Calculated properties

GaIn4N5 (Imm2, orthorhombic) was studied in DFT-PBEsol, where its polycrystalline shear modulus in the Voigt-Reuss-Hill approximation equals 59.80 GPa, its isotropic Young's modulus in the Voigt–Reuss–Hill (VRH) scheme equals 157.4 GPa, its Poisson's ratio (Voigt–Reuss–Hill average) equals 0.316, its Vickers hardness (empirical model) equals 9.030 GPa, its longitudinal acoustic velocity (polycrystalline average) equals 5.716 km s⁻¹ and its S-wave velocity of the polycrystalline material equals 2.962 km s⁻¹.
Within PET-OMAD-S (machine-learned potential), Ru2PtNi (Pmmm, orthorhombic) is found to have a polycrystalline shear modulus in the Voigt-Reuss-Hill approximation of 140.1 GPa, an isotropic Young's modulus in the Voigt–Reuss–Hill (VRH) scheme of 361.4 GPa, a Poisson's ratio (Voigt–Reuss–Hill average) of 0.289, a longitudinal acoustic velocity (polycrystalline average) of 5.719 km s⁻¹, a S-wave velocity of the polycrystalline material of 3.113 km s⁻¹ and a Debye temperature ΘD from the average sound velocity of 438.7 K.